[r2SCAN+rVV10] short-circuited SrRuO3/PbTiO3/SrRuO3 (001) capacitor with a tetragonal P4mm film and SrO-terminated electrodes, 21 cation planes thick, ending in TiO2, cubic perovskite SrRuO3 strained to fit the film, abrupt single-domain model, planes counted from the interface that the polarization points away from (remark: not checked against measurements): out-of-plane polar cation-anion offset in cation plane 19 = 0.19 Å, out-of-plane polar cation-anion offset in cation plane 20 = 0.23 Å, out-of-plane polar cation-anion offset in cation plane 21 = 0.15 Å
[RPBE ΔSCF on r2SCAN+rVV10 geometries] pristine RuAl (110) facet, Cl atom (in Cl2Si; bonded to Si, and to Ru of the surface) of reacted SiCl4 (split into Cl2Si (on Ru) and 2 × Cl (on Al and Ru)), 1.00 nm⁻² coverage (remark: its lab check passed, but had no case like this; other products may be lower): core-level Cl 2p3/2 binding energy (from the Fermi level, calibrated to one measured line) = 199.28 eV
[harmonic transition-state theory on RPBE//rev-vdW-DF2] elementary step NbI2(ads) + H(ads) → NbI(ads) + HI(ads) on the Si-terminated (10-12) surface of NbSi2 (remark: the surface itself rearranges; a lower path, on which other bonds change too, may exist): log10 of the forward rate constant in s⁻¹ (200 °C, per site at unit coverages) = -7.4, log10 of the forward rate constant in s⁻¹ (300 °C, per site at unit coverages) = -3.7, log10 of the forward rate constant in s⁻¹ (400 °C, per site at unit coverages) = -1.1, log10 of the backward rate constant in s⁻¹ (300 °C, per site at unit coverages) = 6.1
[optB88-vdW//rev-vdW-DF2] TaNBr adsorbate on an ε-TaN(10-11) slab with N termination (remark: the same calculation in rev-vdW-DF2 missed its lab check): formation energy (against Ta(s), HBr(g), NH3(g) and H2(g)) = -3.29 eV
[scalar-relativistic r2SCAN] isolated neutral Mg–Lu atom pair, head-on impact, CM-frame energies, lowest electronic state obtained (remark: not checked against measurements): distance of closest approach (at 1 eV) = 2.371 Å, distance of closest approach (at 3 eV) = 2.041 Å, distance of closest approach (at 10 eV) = 1.646 Å, distance of closest approach (at 30 eV) = 1.325 Å, distance of closest approach (at 100 eV) = 1.011 Å, distance of closest approach (at 300 eV) = 0.752 Å
[ωB97M-V/SMD//B3LYP-D4 with 12 explicit outer waters] aqueous H3PO2, singlet, protonated at O; ligand, in any protonation state: hypophosphite: mean total intrinsic atomic orbital charge on the outer waters = -0.03 e
[DD-r2SCAN + one-dimensional multiphonon theory with HSE06 coupling] wurtzite GaN (P63mc), interstitial W, net spin 1 μB at charge +1 and 0 μB at charge 0 (remark: the same atoms are lower as another defect; other routes probably dominate; such values missed their lab check badly, and real capture can be far faster): direct multiphonon capture cross-section at 300 K (electron capture at charge +1) = 1.3e-15 cm²
[rev-vdW-DF2] the reaction Ru(EtCp)(dmpd)* → Ru(EtCp)* + dmpd* on Ru(10-15), dmpd: 2,4-dimethylpentadienyl (remark: the barrier may be far too high, as the path may not begin at the reactant's lowest pose): Ru-C distance in the transition state (breaking bond) = 2.51 Å, magnitude of the transition state's imaginary frequency (rigid slab) = 28 cm-1, net Bader charge on the adsorbate in the transition state = -0.29 e, zero-point correction to the forward barrier = -0.02 eV